{"compound": "ordered Sc0.5Ga0.125Al0.375N", "space_group": "No. 160", "method": "PET-MAD-S 1.6 (machine-learned potential)", "lowest zone-centre optic mode frequency (negative when imaginary) [cm^-1]": 83.29, "average κL at room temperature [W/(m·K)]": 8.261, "phonon thermal conductivity κph in the plane normal to c at room temperature [W/(m·K)]": 8.925, "κph ∥ c at room temperature [W/(m·K)]": 6.935, "κl,avg (300 K, no isotope scattering) [W/(m·K)]": 8.272}
{"compound": "Ba3La", "space_group": "P-6m2", "system": "on the lattice of Ba3Sr", "method": "DFT (PBEsol)", "lowest zone-centre optic mode frequency (negative when imaginary) [cm^-1]": 20.55, "ρab (phonon-limited, 300 K) [μΩ-cm]": 107.4, "e-ph resistivity at room temperature (I ∥ c) [μΩ-cm]": 117.3, "λe-ph": 0.443, "mean free path of electrons at room temperature [nm]": 2.852}
{"compound": "Ba2SrS3 (barium strontium sulfide)", "space_group": "No. 164", "method": "DFT-LDA", "lowest zone-centre optic mode frequency (negative when imaginary) [cm^-1]": 71.15, "direction-averaged optical dielectric constant": 5.136, "static refractive index n(0) averaged over directions": 2.266, "extraordinary minus ordinary refractive index": 0.005}
{"compound": "Sn2PtS6", "space_group": "P-3m1", "method": "rVV10", "lowest zone-centre optic mode frequency (negative when imaginary) [cm^-1]": 25.75}
{"compound": "3R-niobium(IV) selenide", "system": "ε_[11-20] = -0.5%, uniaxial", "method": "rVV10", "lowest zone-centre optic mode frequency (negative when imaginary) [cm^-1]": 123.2}
{"compound": "caesium tin bromide", "space_group": "No. 140", "method": "HSE06 hybrid DFT", "lowest zone-centre optic mode frequency (negative when imaginary) [cm^-1]": -54.11}
{"compound": "zincblende cadmium(II) selenide", "space_group": "No. 216", "system": "(110) biaxial strain, ε = -1%", "method": "DFT-LDA", "lowest zone-centre optic mode frequency (negative when imaginary) [cm^-1]": 179.2}
{"compound": "Al2SnTe", "space_group": "I-42d", "method": "r2SCAN meta-GGA", "lowest zone-centre optic mode frequency (negative when imaginary) [cm^-1]": 63.50, "direction-averaged optical dielectric constant": 11.44, "static refractive index n(0) averaged over directions": 3.383}
{"compound": "intermetallic Y3Zr", "space_group": "No. 221", "method": "MACE-MPA-0 (machine-learned potential)", "lowest zone-centre optic mode frequency (negative when imaginary) [cm^-1]": 96.91}
{"compound": "Li2Nb2Se3Te", "space_group": "P3m1", "method": "HSE06 hybrid DFT", "lowest zone-centre optic mode frequency (negative when imaginary) [cm^-1]": 40.93}
{"compound": "ordered CaCdSi0.25Ge0.75", "space_group": "No. 107", "method": "DFT (PBEsol)", "lowest zone-centre optic mode frequency (negative when imaginary) [cm^-1]": 76.64}
{"compound": "SrPbTi2SnO8", "space_group": "Cm", "method": "r2SCAN meta-GGA", "lowest zone-centre optic mode frequency (negative when imaginary) [cm^-1]": 63.59}
{"compound": "ordered Mg0.5Zn0.5Te", "space_group": "No. 122", "system": "(110) biaxial strain, ε = +1%", "method": "DFT-LDA", "lowest zone-centre optic mode frequency (negative when imaginary) [cm^-1]": 48.78}
{"compound": "RuB2", "space_group": "Pmmn", "method": "PET-OMat-S (machine-learned potential)", "lowest zone-centre optic mode frequency (negative when imaginary) [cm^-1]": 167.1}
{"compound": "ZnCd4S4Te", "space_group": "I-4", "method": "DFT (PBEsol)", "lowest zone-centre optic mode frequency (negative when imaginary) [cm^-1]": 49.82}
{"compound": "B19 RhMo", "method": "DFT (PBEsol)", "lowest zone-centre optic mode frequency (negative when imaginary) [cm^-1]": 82.05}